DFT results

Formula & Symmetry & Method & Remark & Result \\
\hline
monoclinic ordered W₀.₆Mo₀.₄O₃ & #9 & r2SCAN+rVV10 & - & modulus of rigidity 30 GPa; Young's modulus of elasticity 73 GPa \\
rhombohedral NbPbF₆ & #166 & r2SCAN & the magnetic order is undecided & total magnetic moment per atom 0.12 μB per atom \\
tetragonal HgAg₂GeTe₄ & #121 & r2SCAN+rVV10 & - & incompressibility 46 GPa \\
monoclinic Ti₁₂HfNiO₂₈ & #12 & r2SCAN+U & - & theoretical density 4.75 g cm⁻³; signed distance to the hull of all other phases (positive above) 46 meV per atom \\